When tetragonal intermetallic PtCo2Ni9 (P4/mmm, no. 123) (at 4 GPa) is calculated with DFT-PBEsol, the vt (polycrystal) is 3.222 km/s and the Debye characteristic temperature from elastic data is 487.3 K.

We ran DFT (LDA) on monoclinic calcium indium iodide CaIn2I4 (C2/m, no. 12) and found that its vt (polycrystal) is 1.186 km/s and its Debye characteristic temperature from elastic data is 119.6 K.